Q: What does PET-OMat-S (machine-learned potential) give for VCo2Zn (Fm-3m)?
A: The enthalpy of formation is -0.15 eV/atom.

Task: estimate the MS-PBEl result for TiO3 (R-3m) (remark: doubtful: it includes the strain energy of another functional's geometry).
Answer: enthalpy of formation -1.56 eV/atom

Q: What does PET-MAD-S 1.6 (machine-learned potential) give for ScTi2Al4 (I4/mmm)?
A: The enthalpy of formation is -0.45 eV/atom.

Task: estimate the DFT (LDA) result for LiIn2SbS2 (I-4m2) (remark: doubtful: it includes the strain energy of another functional's geometry).
Answer: enthalpy of formation -0.63 eV/atom

Task: estimate the DFT-HSE06 result for Mn5Fe3N2 (I4/mmm).
Answer: enthalpy of formation -0.10 eV/atom

Task: estimate the r2SCAN+rVV10 result for NbNi6Al (P-6m2) (remark: doubtful: it includes the strain energy of another functional's geometry).
Answer: enthalpy of formation -0.33 eV/atom

Q: What does PET-OMat-S (machine-learned potential) give for Ca2Zn3 (P-3m1)?
A: The enthalpy of formation is -0.17 eV/atom.

Task: estimate the DFT-PBEsol result for Cs4Cu3Ag (Pmm2).
Answer: enthalpy of formation 0.32 eV/atom

Q: What does DFT-r2SCAN give for CuSnBi (F-43m)?
A: The enthalpy of formation is 0.16 eV/atom.

Task: estimate the DFT-r2SCAN result for Cs2ThBr2I4 (C2/m).
Answer: enthalpy of formation -1.95 eV/atom

Task: estimate the DFT-r2SCAN result for Cd3HgS2Te2 (P3m1).
Answer: enthalpy of formation -0.53 eV/atom

Q: What does DFT-HSE06 give for PtCu3Al4 (P4/mmm)?
A: The enthalpy of formation is -0.42 eV/atom.